Simulation summary

Pb3Zn2S2Te3 in Cm, (010) surface plane, 8.2 Å thick layer by PET-OMat-S (machine-learned potential) -> surface energy per unit area 0.19 J/m²
PtPd8Sn2 in Immm, (001) surface plane, 11.8 Å thick layer by r2SCAN+SOC (remark: doubtful: it includes the strain energy of another functional's geometry) -> surface energy per unit area 1.43 J/m²
Mn2AlSi in I4/mmm, (100) surface, 3.7 Å film by PBEsol+SOC (remark: doubtful: it includes the strain energy of another functional's geometry) -> surface energy per unit area 2.03 J/m²
HfTiB4 in I-4m2, (100) surface, 4.8 Å film by SevenNet-0+D3(BJ) (machine-learned potential) -> surface energy per unit area 3.77 J/m²
Ti5GeSb2 in I4/mcm, (101) surface plane, 4.6 Å thick layer by DFT-PBEsol -> surface energy per unit area 1.54 J/m²
β-HCoO2, (10-10) surface plane, 6.6 Å thick layer by DFT (LDA) (remark: doubtful: it includes the strain energy of another functional's geometry) -> surface energy per unit area 2.64 J/m²
Mo5Ag in C2/m, (100) surface plane, 7.7 Å thick layer by EAM (force field) -> surface energy per unit area 2.25 J/m²
CdZn2S3 in R3m, (11-20) surface plane, 7.8 Å thick layer by DFT-PBEsol -> surface energy per unit area 0.40 J/m²
LaRu2SiAs in I4mm, (100) surface, 10.5 Å film by DFT-r2SCAN -> surface energy per unit area 1.82 J/m²
MgVGe in P4/nmm, (100) surface, 7.6 Å film by DFT-r2SCAN (remark: doubtful: it includes the strain energy of another functional's geometry) -> surface energy per unit area 1.61 J/m²
Au5Sn4 in I4/m, (001) surface plane, 6.1 Å thick layer by DFT-HSE06 (remark: doubtful: it includes the strain energy of another functional's geometry) -> surface energy per unit area 0.36 J/m²
Ti2MnIn in P4/mmm, (110) surface plane, 6.4 Å thick layer by DFT-r2SCAN -> surface energy per unit area 1.85 J/m²
Sc2Cu2Zn3 in C2/m, (100) surface plane, 12.5 Å thick layer by r2SCAN+D3(BJ) -> surface energy per unit area 1.80 J/m²
Ba2Hf3O8 in C2/m, (110) surface plane, 17.1 Å thick layer by TM (remark: doubtful: it includes the strain energy of another functional's geometry) -> surface energy per unit area 0.98 J/m²
LaVNiP2 in I-4m2, (100) surface, 5.7 Å film by PET-OMat-S (machine-learned potential) -> surface energy per unit area 1.42 J/m²
Pt4ZnAl3 in I4/mmm, (100) surface plane, 4.0 Å thick layer by DFT-r2SCAN -> surface energy per unit area 1.65 J/m²
Ca4IrZn in C2/c, (001) surface plane, 11.0 Å thick layer by GAM (remark: doubtful: it includes the strain energy of another functional's geometry) -> surface energy per unit area 0.82 J/m²
Co in Fm-3m, (111) surface plane, 4.0 Å thick layer by MEAM (force field) -> surface energy per unit area 1.90 J/m² [experimental value: Co (Fm-3m): mean surface energy = 2.282 J/m² (high temperature, near melting point)]
TlZnCl3 in C2/m, (001) surface plane, 4.9 Å thick layer by r2SCAN+SOC (remark: doubtful: it includes the strain energy of another functional's geometry) -> surface energy per unit area 0.06 J/m²
La3N2S in P-3m1, (11-20) surface plane, 5.7 Å thick layer by DFT-PBEsol -> surface energy per unit area 1.35 J/m²
NiAuSn2 in Pmmn, (001) surface plane, 9.0 Å thick layer by DFT-HSE06 (remark: doubtful: it includes the strain energy of another functional's geometry) -> surface energy per unit area 0.81 J/m²
Sr2Cu3O5 in Cmmm, (100) surface plane, 3.9 Å thick layer by DFT-r2SCAN -> surface energy per unit area 1.11 J/m²
ThP2S6 in P42/m, (101) surface plane, 11.3 Å thick layer by DFT-PBEsol -> surface energy per unit area 0.30 J/m²
CrBr2 in P42/mnm, (001) surface plane, 7.5 Å thick layer by r2SCAN+rVV10 -> surface energy per unit area 0.62 J/m²
Sc3HfCu2 in P4mm, (110) surface, 4.5 Å film by DFT-r2SCAN (remark: doubtful) -> surface energy per unit area 1.33 J/m²
Ag4Cu3 in C2/m, (001) surface plane, 7.5 Å thick layer by HISS (remark: doubtful: it includes the strain energy of another functional's geometry) -> surface energy per unit area 0.95 J/m²
RaAg2SiSe4 in I222, (001) surface plane, 12.5 Å thick layer by PET-MAD-S 1.6+D3(BJ) (machine-learned potential) (remark: doubtful) -> surface energy per unit area 0.47 J/m²
Zn3Se2Te in I-4m2, (100) surface plane, 4.1 Å thick layer by DFT-PBEsol -> surface energy per unit area 0.31 J/m²
CaPdZnGa in R3m, (11-20) surface plane, 4.3 Å thick layer by DFT-r2SCAN -> surface energy per unit area 0.99 J/m²
Ba2SeTe in Pmmn, (010) surface, 16.9 Å film by DFT-r2SCAN -> surface energy per unit area 0.30 J/m²
Ru2Rh2Co3 in R3m, (11-20) surface plane, 3.9 Å thick layer by PET-OMat-S (machine-learned potential) -> surface energy per unit area 2.42 J/m²
YAlCO in P63mc, (11-20) surface, 6.9 Å film by r2SCAN+D3(BJ) -> surface energy per unit area 1.93 J/m²